According to LDA (VWN), Mn4AuZn3 (space group P4/mmm) (-1% uniaxial strain along [100]) has a net magnetic moment μ of 1.67 μB/atom. At the DFT-PBE level, Mn3Pd4NiGe2 (space group R-3m) shows a net magnetic moment μ of 1.26 μB/atom. According to DFT-r2SCAN, Fe3Co3B4O12 (space group R3) has a net magnetic moment μ of 0.14 μB/atom. According to DFT-PBEsol, Co3Ge2S2 (space group R-3m, rhombohedral) (under uniaxial strain of +1.2% in the [0001] direction) has a net magnetic moment μ of 0.03 μB/atom. According to WC, intermetallic MnPtNi6 (space group Fm-3m, cubic) has a net magnetic moment μ of 0.91 μB/atom. According to DFT-PBEsol, intermetallic LaMnGa2 (space group P4/mmm, tetragonal) (+2.4% (001) biaxial strain) has a net magnetic moment μ of 0.79 μB/atom. At the PBE+U level, Sr2NiB2O6 (space group P2_1/c, monoclinic) shows a net magnetic moment μ of 0.18 μB/atom. According to DFT (LDA), MnBr2 (manganese bromide) (space group C2/m, monoclinic) (+1.6% (001) biaxial strain) has a net magnetic moment μ of 0.00 μB/atom.